DFT results

With r2SCAN+rVV10, we obtain for BaBi2O4 [C2/m] a formation energy from the elements of -1.88 eV per atom.
Calculations on PmAg2Cd [Fm-3m] with DFT-r2SCAN yield a formation energy from the elements of -0.29 eV per atom.